First-principles data

[SevenNet-0 (machine-learned potential)] HfCu5Au4 (space group C2/m): volume = 15 Å³/atom
[PBEsol] Rb2GeClBr5 (space group I4mm): calculated band gap = 0.7 eV